Simulation summary

rev-vdW-DF2 with HSE06 band edges run on ZnInGaO4 in R3m, interstitial As, with the pure elements as reservoirs (remark: a lower state may be missing; an unsure finite-size correction; not checked against measurements) finished: formation energy with Fermi level in mid gap = 1.67 eV, most stable charge with Fermi level in mid gap = 3 e
HSE run on tungstenite (WS₂) in P6₃/mmc, Naᵢ defect, with the pure elements as reservoirs (remark: a lower state may be missing; not checked against measurements) finished: formation energy with Fermi level in mid gap = 0.08 eV, most stable charge with Fermi level in mid gap = 1 e, formation energy with Fermi level at valence band top (charge +1) = -0.72 eV
rev-vdW-DF2 with HSE06 band edges run on ZrO₂ in Pca2₁, Li_{Zr} defect, with the pure elements as reservoirs (remark: not checked against measurements) finished: formation energy with Fermi level in mid gap = 6.13 eV, most stable charge with Fermi level in mid gap = -3 e
r²SCAN with HSE06 band edges run on wurtzite InN in P63mc, Sn on In's site, with the pure elements as reservoirs (remark: an unsure finite-size correction; not checked against measurements) finished: formation energy with Fermi level in mid gap = -1.10 eV, most stable charge with Fermi level in mid gap = 1 e
r²SCAN with HSE06 band edges run on cubic CdS in F-43m, F_{S} defect, with the pure elements as reservoirs (remark: not checked against measurements) finished: formation energy with Fermi level in mid gap = -1.78 eV, most stable charge with Fermi level in mid gap = 1 e
rev-vdW-DF2 with HSE06 band edges run on ferroelectric LiTaO3 in R3c, interstitial Al, with the pure elements as reservoirs (remark: a lower state may be missing; the guest may have taken a host atom's site; not checked against measurements) finished: formation energy with Fermi level in mid gap = -4.53 eV, most stable charge with Fermi level in mid gap = 3 e
rev-vdW-DF2 with HSE06 band edges run on α-Si3N4 in P31c, Er on Si's site, on the 6c site with 4 N neighbours at a mean 1.74 Å, with the pure elements as reservoirs (remark: not converged with the cell's size; the guest's 4f shell is frozen; not checked against measurements) finished: formation energy with Fermi level in mid gap = 1.48 eV, most stable charge with Fermi level in mid gap = -1 e
r²SCAN with HSE06 band edges run on GaAl₇N₈ in Cm, Ge_{Ga} defect, an ordered alloy, with the pure elements as reservoirs (remark: not checked against measurements) finished: formation energy with Fermi level in mid gap = 0.90 eV, most stable charge with Fermi level in mid gap = 1 e
rev-vdW-DF2 with HSE06 band edges run on 3R-MoS₂, Cr_{Mo} defect, with the pure elements as reservoirs (remark: not checked against measurements) finished: formation energy with Fermi level in mid gap = 0.70 eV, most stable charge with Fermi level in mid gap = 0.00 e
r²SCAN with HSE06 band edges run on o-HfO₂ in Pca2₁, Hᵢ defect, with the pure elements as reservoirs (remark: a lower state may be missing; not checked against measurements) finished: formation energy with Fermi level in mid gap = 0.53 eV, most stable charge with Fermi level in mid gap = 1 e
rev-vdW-DF2 with HSE06 band edges run on rhombohedral BaTiO₃, Al_{Ti} defect, with the pure elements as reservoirs (remark: not checked against measurements) finished: formation energy with Fermi level in mid gap = 2.15 eV, most stable charge with Fermi level in mid gap = -1 e
HSE run on wurtzite AlN, Taᵢ defect, with the pure elements as reservoirs (remark: a lower state may be missing; a hybrid suits this metal reservoir poorly; not checked against measurements) finished: formation energy with Fermi level in mid gap = 9.64 eV, most stable charge with Fermi level in mid gap = 3 e, formation energy with Fermi level at valence band top (charge +3) = 1.25 eV, formation energy with Fermi level at valence band top (charge +2) = 4.21 eV, formation energy with Fermi level at valence band top (charge +1) = 7.80 eV, formation energy with Fermi level at valence band top (charge 0) = 12.04 eV
HSE run on HfZrO₄ in P2₁, Ti_{Zr} defect, an ordered alloy, with the pure elements as reservoirs (remark: a hybrid suits this metal reservoir poorly; not checked against measurements) finished: formation energy with Fermi level in mid gap = 1.77 eV, most stable charge with Fermi level in mid gap = 0.00 e, formation energy with Fermi level at valence band top (charge +2) = -0.23 eV, formation energy with Fermi level at valence band top (charge 0) = 1.77 eV, formation energy with Fermi level at valence band top (charge -1) = 5.44 eV, formation energy with Fermi level at valence band top (charge -2) = 10.59 eV
r²SCAN with HSE06 band edges run on rhombohedral LiNbO₃ in R3c, Clᵢ defect, with the pure elements as reservoirs (remark: a lower state may be missing; the guest may have taken a host atom's site; not checked against measurements) finished: formation energy with Fermi level in mid gap = 3.68 eV, most stable charge with Fermi level in mid gap = 1 e
HSE run on In₃AlAs₄ in P-43m, Zn_{Al} defect, an ordered alloy, with the pure elements as reservoirs (remark: not checked against measurements) finished: formation energy with Fermi level in mid gap = 0.97 eV, most stable charge with Fermi level in mid gap = -1 e, formation energy with Fermi level at valence band top (charge -1) = 1.49 eV
rev-vdW-DF2 with HSE06 band edges run on hexagonal CdSe, Ag_{Cd} defect, with the pure elements as reservoirs (remark: not checked against measurements) finished: formation energy with Fermi level in mid gap = 1.74 eV, most stable charge with Fermi level in mid gap = -1 e